Calculated properties

Q: What does DFT (LDA) give for In$_{3}$GaTe$_{3}$Se [No. 8] (-1.5% uniaxial strain parallel to [010])?
A: The DOS near E$_{F}$ (about ±0.2 eV) is 0.421 states/eV per atom.

Task: estimate the r2SCAN+D3(BJ) result for C$_{34}$H$_{44}$ [No. 2] (at 4.5 GPa).
Answer: electron effective mass m* 1.92 mₑ